{"formula": "Ba2ZnCd3Ge4", "sg": "C222", "case": "in the unit cell of Ba2MgCd3Ge4", "xc": "PBEsol", "remark": "without LO-TO splitting", "highest zone-center phonon [cm⁻¹]": 188}
{"formula": "WZrSi2", "sg": "Imm2", "xc": "HSE06", "calculated band gap [eV]": 0.00}
{"formula": "BaCdOPo", "sg": "P63mc", "case": "+0.75% biaxial strain in the (10-10) plane", "xc": "PBEsol", "remark": "without LO-TO splitting", "highest zone-center phonon [cm⁻¹]": 480}
{"formula": "Ba3Sc4O9", "sg": "R-3", "case": "+1.5% biaxial strain in the (11-20) plane", "xc": "DD-r2SCANH", "calculated band gap [eV]": 5.88}